Simulation summary

Cr3Si-type Mo<sub>3</sub>Si (under uniaxial strain of -4.5% in the [001] direction, other dimensions fixed) was studied in LDA (remark: doubtful), where its electronic DOS in a window of about ±0.2 eV centered on the Fermi energy equals 0.481 states/eV per atom.
Within LAK, orthorhombic Ga<sub>2</sub>AlN<sub>2</sub>Sb (space group Imm2) (with the lattice vectors of Ga<sub>2</sub>AlN<sub>2</sub>As) is found to have an electronic DOS in a window of about ±0.2 eV centered on the Fermi energy of 0.193 states/eV per atom.
Within HSE, TiMoPt4Ag2 (space group P-4m2) is found to have an electronic DOS in a window of about ±0.2 eV centered on the Fermi energy of 0.256 states/eV per atom, a spin polarization near E<sub>F</sub> of 77.38 % and a largest atomic spin magnetic moment of 2.752 Bohr magnetons.
Within HSE, tetragonal NpSbS (space group P4/nmm) is found to have an electronic DOS in a window of about ±0.2 eV centered on the Fermi energy of 0.093 states/eV per atom, a spin polarization near E<sub>F</sub> of 62.18 % and a largest atomic spin magnetic moment of 3.702 Bohr magnetons.
monoclinic Y<sub>4</sub>CoNi<sub>3</sub>Sn<sub>2</sub> (space group Cm) (biaxially strained by -1.5% in the (010) plane, cell otherwise fixed) was studied in r²SCAN, where its electronic DOS in a window of about ±0.2 eV centered on the Fermi energy equals 0.637 states/eV per atom, its strain energy per atom equals 6.316 meV per atom and its average in-plane stress (tensile positive) equals -3.494 GPa.
cubic UCo<sub>4</sub>Sn (space group F-43m) (under uniaxial strain of +1.5% in the [111] direction) was studied in WC, where its electronic DOS in a window of about ±0.2 eV centered on the Fermi energy equals 1.267 states/eV per atom.
A15 V<sub>3</sub>Au (biaxially strained by +1.5% in the (111) plane, cell otherwise fixed) was studied in r²SCAN, where its electronic DOS in a window of about ±0.2 eV centered on the Fermi energy equals 1.612 states/eV per atom and its average in-plane stress (tensile positive) equals 6.352 GPa.
Within HSE12s, tetragonal FeIr<sub>6</sub>Cu (space group P4/mmm) is found to have an electronic DOS in a window of about ±0.2 eV centered on the Fermi energy of 0.626 states/eV per atom, a spin polarization near E<sub>F</sub> of -35.23 % and a largest atomic spin magnetic moment of 3.817 Bohr magnetons.
cubic IrIn<sub>4</sub> (space group Im-3m) (with the lattice vectors of FeIn<sub>4</sub>) was studied in optB88-vdW, where its electronic DOS in a window of about ±0.2 eV centered on the Fermi energy equals 0.789 states/eV per atom.
Ba2PtCu (space group R3m) (-2.25% biaxial strain in the (0001) plane) was studied in MS1, where its electronic DOS in a window of about ±0.2 eV centered on the Fermi energy equals 0.915 states/eV per atom and its average Fermi velocity equals 3.063 10⁵ m/s.
L12 PdCu3 (space group Pm-3m) (+0.75% uniaxial strain along [110]) was studied in r2SCAN+rVV10 (remark: doubtful: the k-mesh, or the interpolation on it, may be too coarse), where its electronic DOS in a window of about ±0.2 eV centered on the Fermi energy equals 0.363 states/eV per atom and its average Fermi velocity equals 7.257 10⁵ m/s.
rhombohedral La<sub>2</sub>NiAlO<sub>6</sub> (space group R-3) was studied in GGA-PBEsol, where its electronic DOS in a window of about ±0.2 eV centered on the Fermi energy equals 0.295 states/eV per atom, its spin polarization near E<sub>F</sub> equals 99.34 % and its largest atomic spin magnetic moment equals 0.775 Bohr magnetons.